DFT results

the Co-Ir compound CoIr in P3m1 was studied in PBEsol+SOC, where its net spin moment equals 0.80 μ_B/atom.
Within r²SCAN+SOC, the U-Ga compound UGa$_3$ in Pm-3m is found to have a net spin moment of 0.00 μ_B/atom.
HfTiBr6 in Fm-3m was studied in sX-LDA (remark: not the ground state), where its net spin moment equals 0.25 μ_B/atom.
manganese platinum selenide (MnPt$_3$Se$_8$) in C2/m was studied in r²SCAN+rVV10, where its net spin moment equals 0.26 μ_B/atom.
Within rVV10, the Ni-Li-Cu compound Ni$_7$LiCu$_4$ in Pmm2 is found to have a net spin moment of 0.20 μ_B/atom.
Within HSE06 hybrid DFT, SrRuFeO6 in P-31c (-4.5% biaxial strain in the (0001) plane) is found to have a net spin moment of 0.67 μ_B/atom.
Within r2SCAN meta-GGA, potassium neodymium oxide (KNdO$_2$) in R-3m is found to have a net spin moment of 0.75 μ_B/atom.
the Ti-Al-Ta-Fe compound TiAl$_5$TaFe$_2$ in Cm was studied in AM05, where its net spin moment equals 0.20 μ_B/atom.
Within GGA-PBEsol, UCu2P2 in P-3m1 (+1.5% biaxial strain in the (10-10) plane) (remark: doubtful) is found to have a net spin moment of 0.40 μ_B/atom.
Within r²SCAN+D3(BJ), Ti3VS3Se5 in P3m1 (on the lattice of Mo3VS3Se5) is found to have a net spin moment of 0.08 μ_B/atom.
Within HSE06 hybrid DFT, manganese tantalum niobium oxide (Mn$_4$TaNbO$_9$) in P3c1 is found to have a net spin moment of 1.33 μ_B/atom.
chromium nickel phosphide (Cr$_3$NiP$_4$) in Cm was studied in GGA-PBEsol, where its net spin moment equals 0.13 μ_B/atom.
Within GGA-PBEsol, manganese iron rhodium germanide (MnFeRhGe) in F-43m (-0.8% equibiaxial strain in (111)) is found to have a net spin moment of 1.01 μ_B/atom.
NiSr$_3$N$_2$O in P4/mmm was studied in GGA-PBEsol, where its net spin moment equals 0.00 μ_B/atom.
Within AM05, the Fe-Pt compound FePt$_5$ in P4/mmm (moments aligned ↑↑↓) is found to have a net spin moment of 0.15 μ_B/atom.
HMnOI in Pmc21 was studied in DSH, where its net spin moment equals 0.00 μ_B/atom.
Within GGA-PBEsol, CaWMnP2 in I-4m2 (+2% uniaxial strain along [100], other dimensions held) is found to have a net spin moment of 0.47 μ_B/atom.
A two-dimensional (2D) nanosheet of neptunium iodide (NpI$_3$) was studied in PBEsol+U, where its net spin moment equals 1.00 μ_B/atom.
Within r2SCAN meta-GGA, Mn$_2$B$_2$Ga in Cmmm is found to have a net spin moment of 0.72 μ_B/atom.
the Mn-Fe-Ir compound MnFe$_{11}$Ir$_4$ in Pm-3m (-1.6% equibiaxial strain in (001)) was studied in r2SCAN meta-GGA, where its net spin moment equals 2.44 μ_B/atom.
Within B1WC, strontium copper fluoride (Sr$_2$CuF$_6$) in Cmce is found to have a net spin moment of 0.11 μ_B/atom.
Within PBEsol+SOC, VMnLi$_4$P$_3$O$_{12}$ in P1 is found to have a net spin moment of 0.33 μ_B/atom.
SmAg2Zn in C2/c was studied in GGA-PBEsol, where its net spin moment equals 1.49 μ_B/atom.
the Co-Pt-Rh compound Co$_4$PtRh$_3$ in R3m (at the lattice parameters of Co$_4$PtMn$_3$) was studied in GGA-PBEsol, where its net spin moment equals 0.81 μ_B/atom.
the U-Ni-Hg-Sn compound U$_2$NiHgSn$_2$ in P-6m2 was studied in r2SCAN meta-GGA, where its net spin moment equals 1.06 μ_B/atom.
Al$_2$Ir$_2$FeMnTa$_2$ in P-4m2 was studied in HSE06 hybrid DFT, where its net spin moment equals 0.13 μ_B/atom.
VKHFBr$_2$ in Pmmm was studied in TASK, where its net spin moment equals 0.33 μ_B/atom.
Within TASK, scandium chromium aluminum oxide (ScCr$_2$AlO$_6$) in R3 is found to have a net spin moment of 0.60 μ_B/atom.
Within HSE06 hybrid DFT, manganese chromium oxide (MnCr$_2$O$_8$) in P-3 (all spins aligned parallel) is found to have a net spin moment of 0.27 μ_B/atom.
Within DFT-LDA, Na5Co2S4Br in I4mm is found to have a net spin moment of 0.00 μ_B/atom.
Within PBEsol+SOC, the Fe-Ga-Sn compound Fe$_{10}$Ga$_5$Sn in Immm is found to have a net spin moment of 1.24 μ_B/atom.
the Mn-Pd-Ni compound Mn$_2$Pd$_3$Ni$_5$ in P4/mmm was studied in GGA-PBEsol, where its net spin moment equals 1.03 μ_B/atom.